fcc indium / CHGNet 0.3.0 (machine-learned potential) / C11 36.34 GPa / C12 34.00 GPa / C44 -1.20 GPa
Pb3SnO (space group Pm-3m), on the lattice of Ca3SnO / SevenNet-l3i5 (machine-learned potential) / C11 39.73 GPa / C12 -29.25 GPa / C44 -1.47 GPa